First-principles data

orthorhombic MgZr2TiBi2 [Immm], +2% biaxial strain in the (001) plane, other dimensions held | DFT (PBE) | average DOS within approximately ±0.2 eV of the Fermi level 0.697 states/eV per atom | energy relative to the unstrained structure 9.276 meV atom⁻¹ | avg. in-plane stress (+ = tension) 3.117 GPa
Ta2NbGe6 [C222] | r2SCAN meta-GGA | average DOS within approximately ±0.2 eV of the Fermi level 0.368 states/eV per atom
ZrTiGe2 [Pmma] | DFT (PBE) | average DOS within approximately ±0.2 eV of the Fermi level 0.488 states/eV per atom
MoReS4, ultrathin sheet, -3% biaxial strain in its plane | DFT-LDA | average DOS within approximately ±0.2 eV of the Fermi level 0.433 states/eV per atom | energy relative to the unstrained structure 21.92 meV atom⁻¹ | avg. in-plane σ2D (tension > 0) -4.632 N/m
cubic Mo2Ru [Fm-3m], at 3 GPa | DFT (PBEsol) | average DOS within approximately ±0.2 eV of the Fermi level 1.060 states/eV per atom | mean carrier speed at the Fermi energy 4.513 10⁵ m/s
HfNb2N3 [P-3m1], at 2.5 GPa | r2SCAN meta-GGA | average DOS within approximately ±0.2 eV of the Fermi level 0.410 states/eV per atom
trigonal TiMoN2 [P-3m1], on the lattice of ZrMoN2 | r2SCAN+rVV10 (remark: doubtful) | average DOS within approximately ±0.2 eV of the Fermi level 0.328 states/eV per atom
TaCuCoAl [P4mm] | r2SCAN meta-GGA | average DOS within approximately ±0.2 eV of the Fermi level 0.581 states/eV per atom